First-principles data

* wurtzite GaN in P63mc, Li on Ga's site next to P on N's site, in its lowest form at each charge: HSE06 (remark: not checked against measurements) variation in defect formation energy with Fermi level at the top of the valence band, charge state -1, isotropic volume change of -1.5% 218 meV, variation in defect formation energy with Fermi level at the top of the valence band, charge state -1, isotropic volume change of +1.5% -222 meV, ΔE_form (-2% biaxial strain, (001) plane, q = -1, EF at VBM) 563 meV, ΔE_form (+2% biaxial strain, (001) plane, q = -1, EF at VBM) -746 meV, change in defect formation energy at -1% strain under uniaxial stress along [100], charge state -1, Fermi level at the VBM 60 meV, change in defect formation energy at +1% strain under uniaxial stress along [100], charge state -1, Fermi level at the VBM -139 meV
* 4H-silicon carbide, complex formed by a substitutional N impurity at the C site and a substitutional Ti impurity at the Si site, lowest-energy configuration for each charge state: HSE06 (remark: not checked against measurements) variation in defect formation energy with Fermi level at the top of the valence band, charge state +1, isotropic volume change of -1.5% 48 meV, variation in defect formation energy with Fermi level at the top of the valence band, charge state +1, isotropic volume change of +1.5% -46 meV, ΔE_form (-2% biaxial strain, (001) plane, q = +1, EF at VBM) 291 meV, ΔE_form (+2% biaxial strain, (001) plane, q = +1, EF at VBM) -142 meV, change in defect formation energy at -1% strain under uniaxial stress along [100] for charge state +1, most favorable orientation, Fermi level at the VBM 74 meV, change in defect formation energy at +1% strain under uniaxial stress along [100] for charge state +1, most favorable orientation, Fermi level at the VBM -28 meV
* baddeleyite-type hafnium dioxide, complex formed by a substitutional C impurity at the O site and a substitutional In impurity at the Hf site, lowest-energy configuration for each charge state: HSE06 (remark: the supercell may bias an open shell's anisotropy; not checked against measurements) formation energy change ΔE_form of the defect in charge state 0 for a -1.5% hydrostatic change in cell volume 150 meV, formation energy change ΔE_form of the defect in charge state 0 for a +1.5% hydrostatic change in cell volume -131 meV, strain-induced shift in formation energy under -2% in-plane biaxial strain on (001), charge state q = 0 175 meV, strain-induced shift in formation energy under +2% in-plane biaxial strain on (001), charge state q = 0 -221 meV, formation energy relative to the unstrained crystal at -1% strain under [100] uniaxial stress, defect charge 0 74 meV, formation energy relative to the unstrained crystal at +1% strain under [100] uniaxial stress, defect charge 0 -78 meV
* diamond cubic silicon, complex formed by a Zn substitutional and interstitial Ni, lowest-energy configuration for each charge state: HSE06 variation in defect formation energy with Fermi level at the top of the valence band, charge state -1, isotropic volume change of -1.5% 79 meV, variation in defect formation energy with Fermi level at the top of the valence band, charge state -1, isotropic volume change of +1.5% -79 meV, change in defect formation energy at -2% biaxial strain in the (001) plane, most favorable orientation, charge state -1, Fermi level at the VBM -25 meV, change in defect formation energy at +2% biaxial strain in the (001) plane, most favorable orientation, charge state -1, Fermi level at the VBM -336 meV, change in defect formation energy at -1% strain under uniaxial stress along [110] for charge state -1, most favorable orientation, Fermi level at the VBM -90 meV, change in defect formation energy at +1% strain under uniaxial stress along [110] for charge state -1, most favorable orientation, Fermi level at the VBM -94 meV
* alpha-quartz silicon dioxide in P3_221, complex formed by a substitutional S impurity at the O site and interstitial H, lowest-energy configuration for each charge state: HSE06 (remark: not checked against measurements) variation in defect formation energy with Fermi level at the top of the valence band, charge state -1, isotropic volume change of -1.5% 109 meV, variation in defect formation energy with Fermi level at the top of the valence band, charge state -1, isotropic volume change of +1.5% -102 meV, ΔE_form (-2% biaxial strain, (001) plane, q = -1, EF at VBM) 282 meV, ΔE_form (+2% biaxial strain, (001) plane, q = -1, EF at VBM) -250 meV, change in defect formation energy at -1% strain under uniaxial stress along [100] for charge state -1, most favorable orientation, Fermi level at the VBM 38 meV, change in defect formation energy at +1% strain under uniaxial stress along [100] for charge state -1, most favorable orientation, Fermi level at the VBM -95 meV
* monoclinic gallia, complex formed by a substitutional Fe impurity at the Ga site and a substitutional Sn impurity at the Ga site, lowest-energy configuration for each charge state: HSE06 (remark: the supercell may bias an open shell's anisotropy; not checked against measurements) variation in defect formation energy with Fermi level at the top of the valence band, charge state +1, isotropic volume change of -1.5% 137 meV, variation in defect formation energy with Fermi level at the top of the valence band, charge state +1, isotropic volume change of +1.5% -134 meV, ΔE_form (-2% biaxial strain, (001) plane, q = +1, EF at VBM) 252 meV, ΔE_form (+2% biaxial strain, (001) plane, q = +1, EF at VBM) -156 meV, change in defect formation energy at -1% strain under uniaxial stress along [100], charge state +1, Fermi level at the VBM 22 meV, change in defect formation energy at +1% strain under uniaxial stress along [100], charge state +1, Fermi level at the VBM -20 meV
* 2H-aluminum nitride, complex formed by a substitutional C impurity at the N site and a substitutional Ca impurity at the Al site, lowest-energy configuration for each charge state: HSE06 (remark: not checked against measurements) formation energy change ΔE_form of the defect in charge state 0 for a -1.5% hydrostatic change in cell volume 288 meV, formation energy change ΔE_form of the defect in charge state 0 for a +1.5% hydrostatic change in cell volume -285 meV, strain-induced shift in formation energy under -2% in-plane biaxial strain on (001), charge state q = 0 528 meV, strain-induced shift in formation energy under +2% in-plane biaxial strain on (001), charge state q = 0 -630 meV, formation energy at -1% strain under [100] uniaxial stress relative to the unstrained crystal, charge state 0, energetically most favourable orientation 79 meV, formation energy at +1% strain under [100] uniaxial stress relative to the unstrained crystal, charge state 0, energetically most favourable orientation -140 meV
* alpha-aluminium oxide in R-3c, complex formed by a substitutional C impurity at the Al site and a substitutional Zr impurity at the Al site, lowest-energy configuration for each charge state: HSE06 (remark: not checked against measurements) variation in defect formation energy with Fermi level at the top of the valence band, charge state +2, isotropic volume change of -1.5% 330 meV, variation in defect formation energy with Fermi level at the top of the valence band, charge state +2, isotropic volume change of +1.5% -331 meV, ΔE_form (-2% biaxial strain, (001) plane, q = +2, EF at VBM) 645 meV, ΔE_form (+2% biaxial strain, (001) plane, q = +2, EF at VBM) -251 meV, change in defect formation energy at -1% strain under uniaxial stress along [100], charge state +2, Fermi level at the VBM 114 meV, change in defect formation energy at +1% strain under uniaxial stress along [100], charge state +2, Fermi level at the VBM -42 meV
* monoclinic zirconium oxide, complex formed by a substitutional La impurity at the Zr site and a substitutional Ti impurity at the Zr site, lowest-energy configuration for each charge state: HSE06 (remark: not checked against measurements) variation in defect formation energy with Fermi level at the top of the valence band, charge state -1, isotropic volume change of -1.5% 195 meV, variation in defect formation energy with Fermi level at the top of the valence band, charge state -1, isotropic volume change of +1.5% -187 meV, ΔE_form (-2% biaxial strain, (001) plane, q = -1, EF at VBM) 219 meV, ΔE_form (+2% biaxial strain, (001) plane, q = -1, EF at VBM) -236 meV, change in defect formation energy at -1% strain under uniaxial stress along [100], charge state -1, Fermi level at the VBM 83 meV, change in defect formation energy at +1% strain under uniaxial stress along [100], charge state -1, Fermi level at the VBM -88 meV